Relaxed structures from a DFT study of La on Ca's site next to a vacancy of F in CaF2 (Fm-3m)

They can include metastable forms and reference structures, such as a clean host or a free molecule. Learned potentials proposed many of the starting structures, and made any amorphous part.

A periodic cell (Ca39F79La, charge +1, net moment 1 μB), relaxed in HSE06:
119
Lattice="-5.4676 8.2014 8.2014 -8.2014 8.2014 -5.4676 -8.2014 -5.4676 8.2014" pbc="T T T"
F -6.816 6.82 -4.093
Ca -8.199 5.416 -2.684
F -6.834 4.092 -1.357
F -4.111 4.11 -1.363
F -9.569 6.837 -1.383
F -6.833 6.833 -1.378
F -9.572 9.578 -1.376
Ca -2.783 2.782 0.002
Ca -10.928 5.478 -0.001
Ca -5.479 5.472 0.015
Ca -8.199 8.207 -0.001
Ca -10.935 10.943 0.001
F -6.842 1.362 1.361
F -4.101 1.366 1.365
F -1.387 1.384 1.383
F -12.305 4.12 1.361
F -9.579 4.101 1.365
F -6.842 4.099 1.364
F -4.111 4.108 1.368
F -9.57 6.841 1.354
F -6.838 6.838 1.364
F -12.298 6.862 1.364
F -12.304 9.605 1.363
F -9.566 9.574 1.355
F -12.293 12.369 1.359
Ca -10.945 2.74 2.738
Ca -5.484 2.723 2.722
Ca -13.617 5.525 2.736
Ca -8.218 5.463 2.717
Ca -10.935 8.221 2.719
Ca -13.669 10.943 2.732
Ca -2.783 0.004 2.781
F -6.834 -1.355 4.091
F -4.112 -1.362 4.109
F -12.305 1.362 4.118
F -9.579 1.367 4.099
F -6.843 1.365 4.098
F -4.111 1.37 4.106
F -15.023 4.114 4.113
F -12.317 4.107 4.106
F -9.583 4.102 4.1
F -6.856 4.083 4.082
F -4.109 4.085 4.083
F -15.031 6.829 4.106
F -12.293 6.849 4.099
F -9.579 6.836 4.084
F -6.843 6.825 4.097
F -15.03 9.57 4.097
F -12.3 9.578 4.097
F -9.571 9.569 4.087
F -15.033 12.31 4.099
F -12.292 12.307 4.108
F -15.045 15.019 4.108
Ca -8.199 -2.683 5.415
Ca -5.494 5.401 5.4
Ca -8.249 8.199 5.41
Ca -10.927 0 5.477
Ca -5.479 0.016 5.47
Ca -13.617 2.737 5.524
Ca -8.218 2.718 5.461
Ca -16.401 5.52 5.519
Ca -10.935 5.468 5.467
Ca -13.659 8.212 5.472
Ca -16.388 10.926 5.459
Ca -10.936 10.928 5.473
F -6.816 -4.092 6.818
F -9.569 -1.382 6.835
F -6.833 -1.377 6.832
F -9.57 1.355 6.84
F -6.838 1.366 6.836
F -15.031 4.107 6.828
F -12.293 4.1 6.848
F -9.579 4.085 6.834
F -6.843 4.098 6.823
F -15.033 6.846 6.844
F -12.295 6.832 6.831
F -9.551 6.828 6.826
F -6.837 6.815 6.813
F -17.773 6.851 6.85
F -17.753 9.578 6.825
F -15.028 9.569 6.836
F -12.292 9.566 6.835
F -9.553 9.567 6.828
F -17.748 12.318 6.815
F -15.032 12.296 6.841
F -12.298 1.365 6.86
Ca -19.071 10.963 8.139
Ca -8.199 0 8.205
Ca -10.935 2.72 8.22
Ca -8.249 5.411 8.197
Ca -13.659 5.473 8.211
Ca -16.397 8.209 8.208
Ca -10.935 8.197 8.196
Ca -13.673 10.926 8.21
F -9.572 -1.374 9.577
F -12.304 1.365 9.603
F -9.566 1.357 9.572
F -15.03 4.099 9.569
F -12.301 4.098 9.577
F -9.571 4.088 9.567
F -17.753 6.827 9.576
F -15.028 6.838 9.567
F -12.292 6.837 9.565
F -9.554 6.829 9.566
F -17.829 9.569 9.567
F -15.063 9.574 9.572
Ca -10.935 0.002 10.942
Ca -13.669 2.733 10.942
Ca -16.388 5.461 10.924
Ca -10.937 5.474 10.926
Ca -13.673 8.211 10.925
La -21.859 10.925 10.924
Ca -19.071 8.14 10.961
F -15.033 4.101 12.309
F -12.292 4.109 12.305
F -17.748 6.816 12.317
F -15.032 6.842 12.295
F -12.293 1.36 12.367
F -15.045 4.109 15.018

A periodic cell (Ca39F79La), relaxed in HSE06:
119
Lattice="-5.4676 8.2014 8.2014 -8.2014 8.2014 -5.4676 -8.2014 -5.4676 8.2014" pbc="T T T"
F -6.828 6.835 -4.103
Ca -8.187 5.47 -2.732
F -6.828 4.1 -1.368
F -4.093 4.101 -1.369
F -9.528 6.829 -1.374
F -6.818 6.833 -1.369
F -9.576 9.571 -1.368
Ca -2.726 2.732 -0.015
Ca -10.888 5.422 -0.002
Ca -5.461 5.473 -0.011
Ca -8.197 8.2 -0.002
Ca -10.906 10.969 0.009
F -6.829 1.372 1.374
F -4.084 1.376 1.361
F -1.347 1.371 1.36
F -12.285 4.096 1.375
F -9.549 4.095 1.37
F -6.83 4.11 1.355
F -4.097 4.109 1.356
F -12.286 6.811 1.375
F -9.576 6.835 1.369
F -6.842 6.828 1.359
F -12.25 9.628 1.425
F -9.561 9.565 1.362
F -12.309 12.321 1.368
Ca -2.686 -0.001 2.688
Ca -10.927 2.72 2.731
Ca -5.467 2.776 2.688
Ca -8.199 5.477 2.733
Ca -13.668 5.422 2.774
Ca -10.906 8.211 2.766
Ca -13.668 10.971 2.768
F -3.985 -1.365 4.102
F -12.295 1.366 4.1
F -9.56 1.376 4.1
F -4.085 1.377 4.076
F -6.831 1.478 4.103
F -15.031 4.09 4.108
F -12.298 4.091 4.109
F -9.579 4.116 4.094
F -6.841 4.135 4.094
F -4.102 4.08 4.099
F -15.043 6.829 4.134
F -12.303 6.834 4.078
F -9.567 6.839 4.106
F -6.839 6.841 4.1
F -15.045 9.574 4.091
F -12.309 9.57 4.119
F -9.573 9.568 4.106
F -15.036 12.313 4.111
F -12.311 12.307 4.104
F -15.02 15.037 4.089
La -5.522 -0.056 5.411
Ca -10.927 -0.005 5.462
Ca -13.663 2.724 5.471
Ca -8.247 2.779 5.465
Ca -16.4 5.467 5.476
Ca -10.945 5.477 5.469
Ca -5.472 5.471 5.467
Ca -13.673 8.202 5.47
Ca -8.197 8.202 5.476
Ca -16.412 10.941 5.468
Ca -10.934 10.937 5.475
F -6.829 -4.092 6.839
F -9.56 -1.367 6.842
F -12.296 1.365 6.832
F -9.57 1.379 6.846
F -6.858 1.381 6.847
F -15.044 4.094 6.826
F -12.308 4.099 6.827
F -9.584 4.116 6.827
F -6.844 4.092 6.84
F -17.768 6.841 6.838
F -15.041 6.835 6.839
F -12.306 6.836 6.793
F -9.57 6.837 6.838
F -6.836 6.823 6.833
F -17.771 9.573 6.836
F -15.037 9.568 6.822
F -12.303 9.566 6.842
F -9.573 9.571 6.833
F -17.759 12.309 6.833
F -15.02 12.291 6.835
F -6.83 -1.363 6.945
Ca -8.247 -0.002 8.246
Ca -10.945 2.737 8.203
Ca -13.678 5.462 8.191
Ca -8.211 5.469 8.206
Ca -16.399 8.21 8.201
Ca -10.938 8.197 8.206
Ca -19.139 10.941 8.196
Ca -13.66 10.92 8.201
F -12.314 4.083 9.55
F -9.559 4.081 9.548
F -12.313 6.82 9.479
F -15.047 9.576 9.548
F -9.579 -1.373 9.582
F -12.308 1.36 9.566
F -9.583 1.36 9.583
F -15.042 4.091 9.558
F -17.775 6.841 9.567
F -15.055 6.825 9.554
F -9.558 6.834 9.574
F -20.505 9.577 9.566
F -17.774 9.568 9.569
Ca -10.944 0.002 10.944
Ca -13.678 2.725 10.928
Ca -16.407 5.465 10.932
Ca -10.988 5.459 10.926
Ca -13.674 8.147 10.926
Ca -19.135 8.21 10.936
F -12.306 1.327 12.302
F -12.313 4.012 12.287
F -15.055 4.088 12.292
F -17.805 6.834 12.301
F -15.118 6.824 12.291
Ca -13.674 5.46 13.614
F -15.047 4.082 15.043
Ca -13.661 2.735 16.387

A periodic cell (Ca39F79La, charge -1, net moment 1 μB), relaxed in HSE06:
119
Lattice="-5.4676 8.2014 8.2014 -8.2014 8.2014 -5.4676 -8.2014 -5.4676 8.2014" pbc="T T T"
F -6.832 6.834 -4.102
Ca -8.192 5.47 -2.734
F -6.833 4.1 -1.37
F -4.108 4.102 -1.372
F -9.493 6.828 -1.371
F -6.804 6.83 -1.371
F -9.558 9.564 -1.367
Ca -2.728 2.733 -0.013
Ca -10.893 5.424 0.006
Ca -5.457 5.471 -0.008
Ca -8.194 8.197 -0.006
Ca -10.923 10.952 0.005
F -6.837 1.394 1.337
F -4.073 1.386 1.332
F -1.35 1.369 1.368
F -12.28 4.077 1.38
F -9.542 4.096 1.375
F -6.824 4.117 1.353
F -4.089 4.114 1.354
F -12.28 6.786 1.376
F -9.564 6.834 1.366
F -6.833 6.833 1.358
F -12.249 9.638 1.424
F -9.558 9.559 1.354
F -12.312 12.327 1.364
Ca -2.726 -0.003 2.705
Ca -10.922 2.715 2.731
Ca -5.458 2.752 2.69
Ca -8.191 5.483 2.736
Ca -10.934 8.207 2.733
Ca -13.671 10.954 2.749
Ca -8.136 -0.053 2.796
Ca -13.659 5.425 2.767
F -3.907 -1.437 4.091
F -12.31 1.363 4.1
F -9.598 1.397 4.099
F -4.045 1.428 4.063
F -6.86 1.613 4.076
F -15.029 4.087 4.113
F -12.292 4.086 4.114
F -9.576 4.124 4.095
F -4.099 4.103 4.097
F -6.836 4.194 4.095
F -12.3 6.832 4.08
F -9.568 6.846 4.095
F -6.838 6.87 4.098
F -15.045 9.57 4.107
F -12.314 9.566 4.117
F -9.586 9.569 4.093
F -15.035 12.309 4.108
F -12.319 12.304 4.101
F -15.02 15.037 4.092
F -15.036 6.828 4.17
La -5.596 -0.087 5.334
Ca -8.198 -2.684 5.43
Ca -10.907 -0.003 5.459
Ca -13.658 2.723 5.471
Ca -8.245 2.758 5.474
Ca -16.402 5.466 5.477
Ca -10.938 5.483 5.465
Ca -5.473 5.478 5.461
Ca -13.675 8.2 5.471
Ca -8.201 8.218 5.467
Ca -16.414 10.936 5.469
Ca -10.94 10.935 5.469
F -6.827 -4.121 6.847
F -12.297 1.369 6.835
F -15.036 4.09 6.825
F -12.306 4.1 6.827
F -9.586 4.124 6.83
F -6.842 4.116 6.837
F -17.765 6.833 6.842
F -12.305 6.836 6.78
F -9.569 6.844 6.821
F -6.837 6.837 6.83
F -17.768 9.556 6.842
F -15.038 9.564 6.83
F -12.306 9.568 6.832
F -9.579 9.575 6.821
F -17.754 12.275 6.838
F -15.02 12.288 6.833
F -9.598 -1.369 6.865
F -9.596 1.395 6.863
F -6.869 1.432 6.883
F -15.042 6.831 6.855
F -6.838 -1.431 7.023
Ca -8.227 -0.001 8.209
Ca -10.944 2.745 8.214
Ca -13.68 5.463 8.195
Ca -8.204 5.47 8.198
Ca -16.389 8.203 8.22
Ca -10.944 8.197 8.225
Ca -19.143 10.947 8.193
Ca -13.663 10.918 8.207
F -12.328 6.8 9.438
F -9.549 4.081 9.548
F -9.535 6.826 9.531
F -9.57 -1.372 9.585
F -12.304 1.363 9.569
F -9.579 1.359 9.585
F -15.042 4.09 9.555
F -12.31 4.085 9.553
F -17.781 6.835 9.568
F -15.052 6.824 9.565
F -20.508 9.571 9.568
F -17.778 9.559 9.573
F -15.048 9.579 9.554
Ca -10.936 -0.001 10.945
Ca -13.67 2.744 10.936
Ca -16.411 5.465 10.927
Ca -10.968 5.516 10.935
Ca -19.141 8.205 10.935
F -12.302 1.335 12.3
F -12.316 4.013 12.289
F -15.059 4.099 12.293
F -17.825 6.835 12.3
F -15.165 6.805 12.278
F -15.053 4.087 15.051
Ca -13.666 2.741 16.389

A periodic cell (Ca39F79La), relaxed in DD-r2SCAN (45.6% exact exchange):
119
Lattice="-5.4035 8.1053 8.1053 -8.1053 8.1053 -5.4035 -8.1053 -5.4035 8.1053" pbc="T T T"
F -6.749 6.754 -4.055
Ca -8.092 5.405 -2.7
F -6.749 4.051 -1.351
F -4.048 4.052 -1.353
F -9.415 6.749 -1.356
F -6.739 6.752 -1.353
F -9.463 9.458 -1.352
Ca -2.695 2.7 -0.014
Ca -10.759 5.358 -0.001
Ca -5.399 5.408 -0.01
Ca -8.101 8.103 -0.002
Ca -10.78 10.838 0.008
F -4.038 1.359 1.345
F -1.332 1.355 1.341
F -6.752 4.063 1.339
F -4.048 4.062 1.338
F -6.762 6.747 1.343
F -9.451 9.45 1.345
F -6.75 1.355 1.356
F -12.143 4.046 1.36
F -9.437 4.043 1.355
F -12.137 6.724 1.366
F -9.463 6.753 1.353
F -12.103 9.519 1.413
F -12.166 12.174 1.351
Ca -2.654 -0.001 2.656
Ca -10.801 2.688 2.7
Ca -5.403 2.744 2.656
Ca -13.508 5.358 2.744
Ca -8.104 5.412 2.701
Ca -10.78 8.113 2.733
Ca -13.509 10.84 2.735
F -3.923 -1.358 4.046
F -4.032 1.365 4.022
F -6.76 1.477 4.047
F -9.469 4.068 4.046
F -6.761 4.088 4.048
F -12.161 6.754 4.034
F -14.869 9.461 4.047
F -14.843 14.859 4.04
F -12.154 1.348 4.052
F -9.451 1.358 4.053
F -14.858 4.04 4.063
F -12.153 4.04 4.062
F -4.055 4.034 4.052
F -14.866 6.749 4.089
F -9.455 6.757 4.059
F -6.761 6.759 4.053
F -12.166 9.457 4.069
F -9.462 9.456 4.059
F -14.862 12.168 4.063
F -12.166 12.162 4.057
La -5.463 -0.061 5.343
Ca -10.801 -0.005 5.398
Ca -13.504 2.691 5.408
Ca -8.151 2.748 5.402
Ca -16.209 5.403 5.412
Ca -10.817 5.412 5.406
Ca -5.409 5.407 5.404
Ca -13.514 8.105 5.407
Ca -8.103 8.105 5.41
Ca -16.219 10.812 5.406
Ca -10.806 10.808 5.41
F -14.867 4.045 6.747
F -12.164 4.05 6.747
F -12.163 6.755 6.717
F -14.862 9.456 6.746
F -6.75 -4.048 6.759
F -9.45 -1.351 6.762
F -12.153 1.349 6.752
F -9.46 1.362 6.765
F -6.785 1.369 6.773
F -6.764 4.047 6.76
F -9.472 4.068 6.752
F -6.757 6.746 6.755
F -17.561 6.76 6.757
F -14.866 6.754 6.76
F -9.458 6.756 6.757
F -17.563 9.458 6.756
F -12.159 9.454 6.76
F -9.46 9.457 6.754
F -14.843 12.146 6.753
F -17.552 12.162 6.754
F -6.76 -1.356 6.881
Ca -10.818 2.704 8.108
Ca -13.519 5.397 8.095
Ca -8.114 5.406 8.11
Ca -16.208 8.112 8.105
Ca -10.81 8.1 8.109
Ca -18.915 10.81 8.101
Ca -13.501 10.792 8.106
Ca -8.151 -0.001 8.151
F -14.868 4.043 9.447
F -12.172 4.035 9.438
F -9.451 4.037 9.441
F -14.88 6.743 9.441
F -12.17 6.74 9.365
F -14.869 9.46 9.441
F -9.469 -1.357 9.472
F -12.164 1.344 9.454
F -9.472 1.348 9.471
F -17.567 6.76 9.456
F -9.447 6.754 9.46
F -20.264 9.462 9.454
F -17.565 9.455 9.457
Ca -10.817 0.002 10.816
Ca -13.519 2.691 10.8
Ca -16.218 5.399 10.803
Ca -10.854 5.391 10.795
Ca -18.912 8.112 10.808
Ca -13.518 8.057 10.795
F -14.88 4.038 12.147
F -12.17 3.961 12.144
F -14.946 6.743 12.146
F -12.163 1.313 12.159
F -17.597 6.753 12.157
Ca -13.518 5.392 13.46
F -14.869 4.037 14.864
Ca -13.501 2.702 16.196

A periodic cell (Ca39F79La, charge -1, net moment 1 μB), relaxed in DD-r2SCAN (45.6% exact exchange):
119
Lattice="-5.4035 8.1053 8.1053 -8.1053 8.1053 -5.4035 -8.1053 -5.4035 8.1053" pbc="T T T"
F -6.753 6.752 -4.054
Ca -8.097 5.404 -2.702
F -6.753 4.051 -1.354
F -4.063 4.052 -1.358
F -9.378 6.748 -1.354
F -6.726 6.749 -1.355
F -9.444 9.452 -1.351
Ca -2.697 2.701 -0.013
Ca -10.768 5.359 0.007
Ca -5.394 5.406 -0.009
Ca -8.098 8.1 -0.006
Ca -10.799 10.819 0.003
F -6.757 1.376 1.316
F -4.029 1.369 1.315
F -1.335 1.354 1.348
F -6.748 4.07 1.336
F -4.042 4.067 1.336
F -9.449 6.752 1.35
F -6.752 6.752 1.342
F -9.449 9.445 1.339
F -12.167 12.177 1.349
F -12.138 4.023 1.365
F -9.433 4.043 1.36
F -12.128 6.695 1.372
F -12.111 9.519 1.403
Ca -2.691 -0.001 2.673
Ca -10.799 2.684 2.701
Ca -5.395 2.724 2.659
Ca -13.501 5.36 2.735
Ca -8.099 5.417 2.704
Ca -10.81 8.107 2.7
Ca -13.512 10.822 2.714
Ca -8.056 -0.032 2.751
F -3.84 -1.431 4.021
F -3.994 1.419 4.003
F -6.801 1.606 4.007
F -9.467 4.076 4.048
F -6.757 4.144 4.049
F -12.158 6.752 4.042
F -9.459 6.765 4.047
F -9.474 9.455 4.045
F -14.844 14.858 4.044
F -12.168 1.345 4.052
F -9.491 1.378 4.052
F -14.856 4.037 4.068
F -12.148 4.036 4.068
F -4.052 4.058 4.05
F -14.86 6.748 4.126
F -6.761 6.786 4.051
F -14.867 9.457 4.065
F -12.17 9.453 4.066
F -14.86 12.163 4.059
F -12.171 12.159 4.053
La -5.544 -0.102 5.261
Ca -8.097 -2.663 5.38
Ca -10.782 -0.006 5.395
Ca -13.5 2.69 5.407
Ca -8.15 2.728 5.412
Ca -16.21 5.402 5.414
Ca -10.811 5.417 5.403
Ca -5.409 5.415 5.399
Ca -13.515 8.103 5.41
Ca -8.106 8.12 5.402
Ca -16.219 10.806 5.406
Ca -10.812 10.805 5.403
F -14.859 4.041 6.748
F -12.162 4.051 6.748
F -12.162 6.754 6.714
F -9.457 6.763 6.74
F -12.161 9.454 6.749
F -9.466 9.46 6.743
F -6.749 -4.081 6.769
F -9.492 -1.353 6.782
F -12.154 1.351 6.755
F -9.488 1.377 6.781
F -6.803 1.424 6.81
F -9.475 4.075 6.756
F -6.761 4.072 6.756
F -17.558 6.752 6.762
F -14.866 6.751 6.776
F -6.758 6.76 6.751
F -17.559 9.441 6.761
F -14.863 9.452 6.756
F -17.545 12.124 6.758
F -14.843 12.143 6.752
F -6.784 -1.427 6.964
Ca -8.134 0 8.116
Ca -10.817 2.712 8.118
Ca -13.519 5.398 8.102
Ca -8.108 5.407 8.103
Ca -16.201 8.105 8.122
Ca -10.816 8.099 8.128
Ca -18.92 10.817 8.097
Ca -13.503 10.793 8.109
F -12.188 6.721 9.344
F -14.867 4.042 9.445
F -12.166 4.039 9.442
F -9.441 4.039 9.443
F -9.427 6.748 9.416
F -14.866 9.461 9.449
F -9.461 -1.356 9.473
F -12.161 1.346 9.456
F -9.468 1.347 9.472
F -14.875 6.746 9.453
F -17.573 6.753 9.457
F -17.568 9.446 9.459
F -20.267 9.454 9.457
Ca -10.808 -0.001 10.817
Ca -13.513 2.706 10.806
Ca -16.22 5.398 10.799
Ca -10.827 5.441 10.815
Ca -18.917 8.106 10.806
F -12.178 3.954 12.139
F -14.975 6.725 12.13
F -12.159 1.318 12.156
F -14.882 4.05 12.151
F -17.608 6.752 12.156
F -14.872 4.043 14.87
Ca -13.506 2.706 16.199

A periodic cell (Ca39F79La, charge +1, net moment 1 μB), relaxed in r2SCAN:
119
Lattice="-5.4383 8.1575 8.1575 -8.1575 8.1575 -5.4383 -8.1575 -5.4383 8.1575" pbc="T T T"
F -6.769 6.773 -4.058
Ca -8.155 5.386 -2.668
F -4.089 4.088 -1.356
F -9.516 6.8 -1.373
F -6.796 6.796 -1.367
F -9.52 9.525 -1.368
F -6.796 4.068 -1.347
Ca -2.766 2.765 0.001
Ca -10.868 5.448 0
Ca -5.448 5.441 0.016
Ca -8.154 8.162 0
Ca -10.876 10.884 0.001
F -9.517 6.804 1.348
F -9.514 9.522 1.349
F -6.803 1.354 1.354
F -4.077 1.357 1.358
F -1.381 1.38 1.38
F -12.237 4.096 1.354
F -9.527 4.077 1.358
F -6.805 4.076 1.358
F -4.088 4.085 1.364
F -12.23 6.824 1.355
F -6.8 6.8 1.359
F -12.238 9.551 1.356
F -12.228 12.302 1.354
Ca -10.885 2.724 2.724
Ca -5.453 2.707 2.707
Ca -8.173 5.433 2.703
Ca -13.543 5.495 2.722
Ca -10.876 8.176 2.705
Ca -13.595 10.882 2.718
Ca -2.766 0.001 2.765
F -4.089 -1.356 4.088
F -6.796 -1.348 4.068
F -12.237 1.354 4.096
F -9.527 1.358 4.078
F -6.805 1.357 4.076
F -4.088 1.363 4.085
F -14.93 4.099 4.099
F -12.247 4.083 4.083
F -9.529 4.079 4.079
F -6.82 4.059 4.059
F -4.086 4.063 4.063
F -14.95 6.793 4.084
F -12.225 6.813 4.078
F -9.528 6.797 4.062
F -6.806 6.788 4.074
F -14.948 9.518 4.076
F -12.234 9.525 4.075
F -9.52 9.518 4.065
F -14.951 12.241 4.078
F -12.226 12.238 4.087
F -14.972 14.927 4.095
Ca -8.155 -2.668 5.386
Ca -10.868 0 5.449
Ca -5.448 0.016 5.441
Ca -8.173 2.703 5.433
Ca -10.876 5.438 5.438
Ca -5.467 5.371 5.371
Ca -13.586 8.167 5.443
Ca -8.205 8.154 5.382
Ca -16.299 10.867 5.43
Ca -10.878 10.867 5.445
Ca -13.543 2.722 5.496
Ca -16.311 5.488 5.489
F -6.769 -4.058 6.773
F -9.516 -1.373 6.8
F -6.796 -1.367 6.796
F -9.517 1.348 6.805
F -12.23 1.355 6.824
F -6.8 1.359 6.801
F -14.95 4.084 6.793
F -12.225 4.078 6.813
F -9.528 4.062 6.797
F -6.806 4.074 6.788
F -17.678 6.814 6.814
F -14.952 6.809 6.809
F -12.23 6.794 6.795
F -9.503 6.791 6.791
F -6.813 6.768 6.768
F -17.658 9.525 6.79
F -14.949 9.516 6.8
F -12.228 9.514 6.8
F -9.504 9.514 6.793
F -14.952 12.228 6.806
F -17.651 12.254 6.777
Ca -18.967 10.907 8.095
Ca -8.154 0 8.162
Ca -10.876 2.705 8.176
Ca -13.586 5.443 8.167
Ca -8.205 5.382 8.154
Ca -16.309 8.165 8.165
Ca -10.876 8.152 8.152
Ca -13.599 10.867 8.167
F -9.52 -1.368 9.525
F -9.514 1.349 9.523
F -14.948 4.075 9.518
F -12.234 4.075 9.526
F -9.52 4.065 9.518
F -17.658 6.789 9.525
F -14.949 6.8 9.516
F -12.228 6.799 9.514
F -9.504 6.792 9.514
F -17.734 9.517 9.517
F -14.981 9.522 9.522
F -12.238 1.356 9.551
Ca -10.876 0.001 10.884
Ca -13.595 2.717 10.883
Ca -16.299 5.43 10.867
Ca -10.877 5.445 10.868
Ca -18.967 8.095 10.907
Ca -13.599 8.167 10.867
La -21.738 10.863 10.863
F -14.951 4.077 12.241
F -12.226 4.087 12.238
F -14.952 6.806 12.228
F -12.228 1.354 12.302
F -17.651 6.777 12.254
F -14.972 4.094 14.927

A periodic cell (Ca39F79La), relaxed in r2SCAN:
119
Lattice="-5.4383 8.1575 8.1575 -8.1575 8.1575 -5.4383 -8.1575 -5.4383 8.1575" pbc="T T T"
F -6.793 6.797 -4.08
Ca -8.144 5.44 -2.717
F -6.793 4.077 -1.36
F -4.074 4.078 -1.362
F -9.482 6.792 -1.365
F -6.785 6.796 -1.361
F -9.522 9.519 -1.36
Ca -2.713 2.717 -0.015
Ca -10.83 5.391 -0.001
Ca -5.434 5.443 -0.01
Ca -8.154 8.155 -0.002
Ca -10.847 10.91 0.006
F -6.796 4.088 1.347
F -4.075 4.088 1.347
F -6.793 1.364 1.364
F -4.064 1.368 1.35
F -1.34 1.364 1.352
F -12.221 4.069 1.368
F -9.498 4.071 1.364
F -12.21 6.759 1.38
F -9.522 6.797 1.361
F -6.805 6.791 1.352
F -9.515 9.512 1.355
F -12.188 9.573 1.416
F -12.243 12.25 1.36
Ca -2.672 -0.001 2.672
Ca -10.87 2.704 2.717
Ca -5.438 2.761 2.672
Ca -8.155 5.446 2.718
Ca -13.595 5.391 2.761
Ca -10.847 8.163 2.753
Ca -13.598 10.912 2.755
F -4.053 1.38 4.04
F -3.966 -1.37 4.068
F -12.232 1.357 4.079
F -9.512 1.366 4.079
F -6.807 1.469 4.069
F -14.953 4.066 4.088
F -12.232 4.066 4.089
F -9.53 4.094 4.072
F -6.805 4.108 4.073
F -4.081 4.063 4.078
F -14.962 6.792 4.109
F -12.239 6.797 4.063
F -9.515 6.8 4.086
F -6.803 6.802 4.079
F -14.965 9.521 4.073
F -12.243 9.518 4.093
F -9.521 9.516 4.085
F -14.956 12.247 4.09
F -12.243 12.24 4.083
F -14.94 14.954 4.067
Ca -10.87 -0.005 5.434
La -5.487 -0.05 5.388
Ca -13.591 2.709 5.443
Ca -8.206 2.764 5.436
Ca -16.313 5.437 5.447
Ca -10.887 5.447 5.441
Ca -5.443 5.441 5.438
Ca -13.601 8.157 5.441
Ca -8.154 8.157 5.447
Ca -16.324 10.881 5.44
Ca -10.875 10.878 5.445
F -6.793 -4.074 6.802
F -9.511 -1.359 6.804
F -12.233 1.358 6.796
F -9.524 1.37 6.809
F -6.837 1.383 6.821
F -14.962 4.071 6.791
F -12.242 4.077 6.792
F -9.534 4.094 6.793
F -6.807 4.073 6.803
F -17.673 6.805 6.8
F -14.961 6.798 6.802
F -12.241 6.799 6.766
F -9.519 6.8 6.801
F -6.8 6.787 6.798
F -17.677 9.52 6.8
F -14.957 9.517 6.787
F -12.238 9.514 6.803
F -9.522 9.518 6.796
F -17.666 12.24 6.798
F -14.94 12.224 6.797
F -6.807 -1.369 6.908
Ca -13.605 5.432 8.15
Ca -8.206 -0.002 8.202
Ca -10.888 2.722 8.161
Ca -8.167 5.44 8.162
Ca -16.311 8.166 8.158
Ca -10.879 8.153 8.161
Ca -19.037 10.88 8.153
Ca -13.588 10.861 8.157
F -12.247 6.785 9.44
F -9.53 -1.367 9.532
F -12.242 1.354 9.515
F -9.533 1.355 9.532
F -14.964 4.07 9.508
F -12.25 4.063 9.501
F -9.507 4.059 9.498
F -17.679 6.804 9.517
F -14.974 6.788 9.503
F -9.508 6.798 9.521
F -20.395 9.522 9.515
F -17.68 9.515 9.518
F -14.967 9.526 9.498
Ca -10.887 0.003 10.886
Ca -13.605 2.711 10.871
Ca -16.319 5.435 10.873
Ca -10.924 5.429 10.868
Ca -13.602 8.108 10.868
Ca -19.033 8.164 10.878
F -12.241 1.327 12.237
F -12.247 4.001 12.223
F -14.974 4.065 12.226
F -17.705 6.796 12.234
F -15.028 6.787 12.226
Ca -13.601 5.43 13.546
F -14.967 4.06 14.964
Ca -13.588 2.719 16.3
